At the rev-vdW-DF2//r2SCAN+rVV10 level, ethanethiol adsorbed on amorphous HfO2 surface with an OH density of 6.7 nm⁻² (1.19 nm² periodic slab model) (remark: not checked against measurements; one patch of a glass that a learned potential made) shows a molecular adsorption energy (negative if bound) of -0.81 eV.